Calculated properties

crystal & space group & case & theory & remark & result \\
\hline
MgO & - & substitutional Tc on the Mg site, spin magnetic moments of 3 and 2 μB in charge states +2 and +1, respectively & HSE06 & such values missed their lab check & relaxation energy (charge +2, from the geometry of charge +1) 1.18 eV; Huang Rhys factor (charge +2, from the geometry of charge +1) 14; effective phonon energy (charge +2, along the +2/+1 configuration coordinate) 78 meV; relaxation energy (charge +1, from the geometry of charge +2) 1.18 eV; Huang Rhys factor (charge +1, from the geometry of charge +2) 15; effective phonon energy (charge +1, along the +2/+1 configuration coordinate) 76 meV \\
monoclinic HfO2 & P21/c & Al on Hf's site next to W on Hf's site, charge -2, spin 3/2, about C1 symmetry, nucleus: O with 2 Hf at 2.04 to 2.13 Å and 1 W at 2.16 Å, 2.16 Å from the atom with the most spin & PBEsol on HSE06 geometries & - & isotropic ¹⁷O hyperfine coupling a 2.52 MHz; axial ¹⁷O hyperfine coupling b (A∥ = a + 2b) 1.11 MHz; quadrupole coupling eQVzz/h of ¹⁷O -2.39 MHz; net spin on the atom (in its Voronoi cell) 0.075 electrons \\
polar Pca2₁ ZrO$_{2}$ containing Er on 6.25% of cation sites together with compensating O-site vacancies on 1.56% of O sites & - & film orientation (111), biaxial strain +2%, one Zr$_{30}$Er$_{2}$O$_{63}$ SQS, switching path: uniform, via tetragonal & LDA & the same calculation in r2SCAN+rVV10 missed its lab check; real films switch at far lower fields & intrinsic coercive field from the path's steepest slope (forward) 6.8 MV/cm; intrinsic coercive field from the path's steepest slope (backward) 5.7 MV/cm \\
VCl$_{4}$ + SiHCl$_{3}$ → V(SiCl$_{3}$)Cl$_{3}$ + HCl (silylation, gas phase) & - & - & ωB97X-D3(BJ) & - & reaction entropy at 298 K and 1 bar -9.6 J/(mol K); zero-point contribution to the reaction enthalpy -7.2 kJ/mol \\
Si$_{0.5}$Ge$_{0.5}$(100) with all dimers as OH–Si–Ge–H, alternating in orientation along the row & - & surface Si atom (bonded to O and 2 Si, and to F of the adsorbate; 1.6 Å below the adsorbate-free surface's top heavy atom) beside reacted MoF6 (split into F5Mo (on Ge) and F (on Si)), adsorbate coverage of 0.82 per nm² & PBEsol ΔSCF on r²SCAN+rVV10 geometries & its lab check passed, but had no case like this; one random arrangement of the alloy; other products may be lower & core-level Si 2p3/2 binding energy (from the vacuum level of the adsorbate-free surface, calibrated to one measured line) 105.46 eV; core-level Si 2p3/2 binding-energy shift (relative to the substrate's own line) 1.70 eV \\
F adatom on Si-terminated tetragonal WSi$_{2}$(112) at an F precoverage of 9.6 nm⁻² & - & surface cell area 1.24 nm² & rev-vdW-DF2 & this method missed its lab check on clean surfaces; the surface itself rearranges; may include a further rebuilding of the surface & adsorption energy (negative if bound) -4.83 eV; change in adsorption energy from the clean surface (positive if weaker) 0.83 eV \\
amorphous 10:1:1 indium-gallium-zinc oxide & - & 60 In atoms, no defects, quench #7 & r²SCAN & not checked against measurements; a learned potential made the glass & standard deviation over atoms of the initial-state In 1s shift 0.32 eV; lowest initial-state In 1s binding-energy shift (relative to their mean) -0.95 eV; highest initial-state In 1s binding-energy shift (relative to their mean) 0.82 eV \\
the aqueous cleavage of the Si-N bond of Si(NHSiH3)(NH2)2-NHSiH3 (a cluster model of silicon nitride) by two HF & - & 3 further explicit waters, etchant at 1 mol/L, its parts already together, associative path & PBE0-D3(BJ)/SMD//B3LYP-D4 & this method missed its lab check & Gibbs energy of the third intermediate relative to the separated reactants (adduct, 25 °C) -86.1 kJ/mol; Gibbs energy of the fourth transition state relative to the separated reactants (H transfer, 25 °C) -55.5 kJ/mol; Gibbs energy of the fourth intermediate relative to the separated reactants (adduct, 25 °C) -52.9 kJ/mol; Gibbs energy of the fifth transition state relative to the separated reactants (H transfer, 25 °C) -53.6 kJ/mol; Gibbs energy of the fifth intermediate relative to the separated reactants (adduct, 25 °C) -55.1 kJ/mol; Gibbs energy of the sixth transition state relative to the separated reactants (Si-N breaks, 25 °C) -39.5 kJ/mol \\